Calculated properties

With TM, we obtain for the Pd_Sn defect in α-tin (space group Fd-3m, no. 227) (sublattice concentration 1/32) (remark: doubtful: it includes the strain energy of another functional's geometry) an energy of substitution of 0.86 eV.
With r2SCAN+rVV10, we obtain for Te substituting for S (site 5 of 5) in Mg2Cd2ZnS5 (space group Imm2) (1 in 15) (remark: doubtful: it includes the strain energy of another functional's geometry) an energy of substitution of 1.34 eV.